{"formula": "AlCoNi2Se4", "sg": "P1", "xc": "r²SCAN", "crystallographic density D_x [g/cm3]": 5.17, "energy of cohesion [eV/atom]": 3.94, "electronic density of states at the Fermi level N(E_F) [per eV per atom]": 0.196}
{"formula": "Mn2Hf3Si3", "sg": "P63/mcm", "xc": "r²SCAN", "crystallographic density D_x [g/cm3]": 9.43, "energy of cohesion [eV/atom]": 5.55, "electronic density of states at the Fermi level N(E_F) [per eV per atom]": 0.416}
{"formula": "BeCaPN3", "sg": "Pna21", "xc": "r²SCAN", "crystallographic density D_x [g/cm3]": 3.40, "energy of cohesion [eV/atom]": 5.15}
{"formula": "ZrLuAs", "sg": "I4/mmm", "xc": "r²SCAN", "crystallographic density D_x [g/cm3]": 8.97, "decomposition energy (negative if stable) [meV per atom]": 78, "energy of cohesion [eV/atom]": 5.35, "electronic density of states at the Fermi level N(E_F) [per eV per atom]": 0.85}
{"formula": "Sn6Mn6Li", "sg": "P6/mmm", "xc": "r²SCAN", "crystallographic density D_x [g/cm3]": 7.00, "decomposition energy (negative if stable) [meV per atom]": 17, "energy of cohesion [eV/atom]": 3.20, "electronic density of states at the Fermi level N(E_F) [per eV per atom]": 0.42}
{"formula": "Sn2LaLi", "sg": "Cmcm", "xc": "PBE", "crystallographic density D_x [g/cm3]": 6.24, "decomposition energy (negative if stable) [meV per atom]": -3, "energy of cohesion [eV/atom]": 3.68, "electronic density of states at the Fermi level N(E_F) [per eV per atom]": 0.31}
{"formula": "FeAgCs2F6", "sg": "Fm-3m", "xc": "r2SCAN+U", "crystallographic density D_x [g/cm3]": 5.22, "decomposition energy (negative if stable) [meV per atom]": -27}
{"formula": "Li8LaAl4", "sg": "I4/mmm", "xc": "PBE", "crystallographic density D_x [g/cm3]": 2.05, "decomposition energy (negative if stable) [meV per atom]": 42, "energy of cohesion [eV/atom]": 2.52, "electronic density of states at the Fermi level N(E_F) [per eV per atom]": 0.48}
{"formula": "Ni3Pt3GeSi2", "sg": "P-62m", "xc": "r²SCAN", "crystallographic density D_x [g/cm3]": 12.72, "decomposition energy (negative if stable) [meV per atom]": 17, "energy of cohesion [eV/atom]": 5.46, "electronic density of states at the Fermi level N(E_F) [per eV per atom]": 0.24}
{"formula": "MoTaN", "sg": "P4/nmm", "xc": "r²SCAN", "crystallographic density D_x [g/cm3]": 13.06, "decomposition energy (negative if stable) [meV per atom]": 16, "electronic density of states at the Fermi level N(E_F) [per eV per atom]": 0.236}
{"formula": "CsTbZnSe3", "sg": "Cmcm", "xc": "HSEsol", "crystallographic density D_x [g/cm3]": 5.56, "decomposition energy (negative if stable) [meV per atom]": -24, "experiment": "density = 5.493 g/cm³ (orthorhombic, 153 K, X-ray density from lattice parameters)"}
{"formula": "FeRa2O4", "sg": "C2/m", "xc": "r²SCAN", "crystallographic density D_x [g/cm3]": 7.36, "decomposition energy (negative if stable) [meV per atom]": 41, "energy of cohesion [eV/atom]": 5.01}
{"formula": "AlK3H6", "sg": "P21/c", "xc": "PBE", "crystallographic density D_x [g/cm3]": 1.60, "decomposition energy (negative if stable) [meV per atom]": -12, "energy of cohesion [eV/atom]": 2.18}
{"formula": "half-Heusler RuHfSb", "xc": "PBE", "crystallographic density D_x [g/cm3]": 10.55, "decomposition energy (negative if stable) [meV per atom]": 41, "energy of cohesion [eV/atom]": 5.79, "electronic density of states at the Fermi level N(E_F) [per eV per atom]": 1.23}
{"formula": "NiCaC2", "sg": "P41", "xc": "PBE", "crystallographic density D_x [g/cm3]": 4.01, "decomposition energy (negative if stable) [meV per atom]": -37, "energy of cohesion [eV/atom]": 5.78}
{"formula": "CuNaSe", "sg": "P4/nmm", "xc": "r²SCAN", "crystallographic density D_x [g/cm3]": 4.90, "decomposition energy (negative if stable) [meV per atom]": 41, "energy of cohesion [eV/atom]": 3.22}
{"formula": "NbV3O6", "sg": "R32", "xc": "r2SCAN+U", "crystallographic density D_x [g/cm3]": 5.26, "decomposition energy (negative if stable) [meV per atom]": 22}
{"formula": "OsCsO4", "sg": "I41/a", "xc": "r²SCAN", "crystallographic density D_x [g/cm3]": 4.96, "decomposition energy (negative if stable) [meV per atom]": -16, "energy of cohesion [eV/atom]": 4.76}
{"formula": "zircon-type VSmO4", "xc": "PBE", "crystallographic density D_x [g/cm3]": 5.11, "decomposition energy (negative if stable) [meV per atom]": -247}
{"formula": "MnCoMg2O4", "sg": "P2", "xc": "r2SCAN+U", "crystallographic density D_x [g/cm3]": 4.79, "decomposition energy (negative if stable) [meV per atom]": 19}
{"formula": "ThOF2", "sg": "I41/amd", "xc": "r2SCAN+rVV10", "crystallographic density D_x [g/cm3]": 8.48, "energy of cohesion [eV/atom]": 7.11, "experiment": "ThOF2 (phase not stated): density = 9.1 g/cm³"}
{"formula": "NbSBr", "sg": "R3m", "xc": "r2SCAN+rVV10", "crystallographic density D_x [g/cm3]": 5.08, "energy of cohesion [eV/atom]": 5.03}
{"formula": "SiBr2", "sg": "R-3", "xc": "r2SCAN+D4", "crystallographic density D_x [g/cm3]": 3.02, "decomposition energy (negative if stable) [meV per atom]": 51}
{"formula": "CeRhZn", "sg": "Pnma", "case": "no spin", "xc": "r²SCAN", "crystallographic density D_x [g/cm3]": 8.96, "energy of cohesion [eV/atom]": 4.32, "electronic density of states at the Fermi level N(E_F) [per eV per atom]": 1.09}